We ran G0W0@HSE06 (with r2SCAN's spin-orbit coupling added) on monoclinic ordered In0.75Ga0.25N (space group Cm, No. 8) (start: HSE06) and found that its lowest direct HSE06+G0W0 bandgap with SOC is 1.31 eV and its difference between the lowest direct and fundamental band gaps (E_dir − Eg) from G₀W₀ on top of HSE06, including SOC is 0.00 eV.
When Cs7O2I3 (space group Cmmm) (start: HSE06) is calculated with G0W0@HSE06 (with r2SCAN's spin-orbit coupling added), the lowest direct HSE06+G0W0 bandgap with SOC is 2.92 eV and the difference between the lowest direct and fundamental band gaps (E_dir − Eg) from G₀W₀ on top of HSE06, including SOC is 0.00 eV.
We ran G0W0@HSE06 (with r2SCAN's spin-orbit coupling added) on Lu2SiI2 (space group R-3m) (start: HSE06) and found that its lowest direct HSE06+G0W0 bandgap with SOC is 1.17 eV and its difference between the lowest direct and fundamental band gaps (E_dir − Eg) from G₀W₀ on top of HSE06, including SOC is 0.51 eV.